With rev-vdW-DF2, we obtain for the band of the in-plane vibration of H bonded to three Ru (the higher in wavenumber of 2 such; one mode per cell) at the reacting site after the step OMe* → H2C=O* + H* (earlier: OMe is adsorbed alone) on bare ruthenium (0001) substrate (cell covering 1.0 square nanometres) (remark: not checked against measurements; the product may have lower forms) an infrared intensity (per cell, field normal to the surface) of 0.2 km/mol.
With r2SCAN on r2SCAN+rVV10 geometries, we obtain for a surface Mg atom (bonded to 5 O, and to N of the adsorbate; 0.1 Å above the adsorbate-free surface's top heavy atom; one of 2 alike) beside intact adsorbed SiH2(NEt2)2 on bare, unpassivated (100) MgO (coverage = 0.57/nm2) a Bader charge of Mg (ground state) of 1.68 e and a Bader charge of Mg (with the core hole, counting its charge) of 2.25 e.
With PBEsol ΔSCF on r2SCAN+rVV10 geometries, we obtain for a Si atom (in SiH3; bonded to 3 H, and to N of the surface) of the adsorbed product of the step SiH3(NiPr2) → SiH3* + NiPr2* on bare, unpassivated (10-10) AlN (coverage = 1.08/nm2) (remark: not checked against measurements; the product may have lower forms) a core-level Si 2p3/2 binding-energy shift (relative to Si bonded to 3 H and N in gaseous SiH3(NiPr2)) of -0.20 eV.
With GGA-PBEsol, we obtain for a 5-atom Au nanocluster on β-Si3N4(10-10) whose surface holds 4.5 NH2 and 4.5 NH per nm² (lowest total energy among the structures sampled, no cluster-surface reaction) (remark: the same calculation in r2SCAN+rVV10 missed its lab check; may include a change of the surface itself) a binding energy per atom against isolated adatoms (positive if bound) of 1.36 eV and an energy to detach one atom as an isolated adatom of 1.02 eV.
With PBEsol on HSE06 geometries, we obtain for La on Hf's site next to interstitial Cu in monoclinic HfO2 (P21/c) (charge -1, spin 1/2, about C1 symmetry, nucleus: Hf with 7 O at 2.08 to 2.25 Å and 1 Cu at 2.59 Å, 2.59 Å from the atom with the most spin) (remark: hardly checked against measurements for such a metal; this charge is never the stable one; the orbital term is left out, and may be large; the isotropic part lacks core polarization) an isotropic ¹⁷⁷Hf hyperfine coupling a of 16.3 MHz and an axial ¹⁷⁷Hf hyperfine coupling b (A∥ = a + 2b) of 6.16 MHz.
With harmonic transition-state theory on rev-vdW-DF2, we obtain for ScBr2* + H* → ScBr* + HBr* on ScSi(010) (axes c < a < b) with mixed Sc/Si termination (remark: this method missed its lab check on barriers; no saddle, and the path may rise further) a log10 of the forward rate constant in s⁻¹ (200 °C, per site at unit coverages) of -21.5, a log10 of the forward rate constant in s⁻¹ (300 °C, per site at unit coverages) of -15.3 and a log10 of the forward rate constant in s⁻¹ (400 °C, per site at unit coverages) of -10.8.
With RPBE//r2SCAN+rVV10, we obtain for the reaction H* + H* → H2(g) (recombinative desorption) at two neighbouring top atoms (Ga-H and Ga-H) on H-covered GaN(0001), with one Sc atom in the nearest like top site that isn't bonded to the site (fractional H surface coverage 0.75, slab supercell with 1.05 nm² surface area per side) (remark: not checked against measurements; the initial surface has a lower form) a reaction energy (to the separated products) of 0.97 eV and a reaction energy (to the adsorbed products, before desorption) of 2.00 eV.
Calculations on a Si atom (in I2Si; bonded to 2 I, and to 2 O of the surface) of the adsorbed product of the step O-H* + O-SiI3* → (O)2SiI2* + HI (earlier: SiI4 binds at O-H and loses I as HI) on amorphous SiO2 with 4.1 OH per nm² (coverage 0.69 per nm²) with r2SCAN ΔSCF on r2SCAN+rVV10 geometries (remark: its lab check passed, but had no case like this; one small patch, and a learned potential made the glass; the surface is metastable, as it has a lower form; the product may have lower forms) yield a core-level Si 2p3/2 binding energy (from the vacuum level of the adsorbate-free surface, calibrated to one measured line) of 108.86 eV, a core-level Si 2p3/2 binding-energy shift (relative to the substrate's own line) of 0.00 eV, an initial-state part of the Si 2p3/2 shift (relative to the substrate's own line) of 0.70 eV and a final-state (screening) part of the Si 2p3/2 shift (relative to the substrate's own line) of -0.70 eV.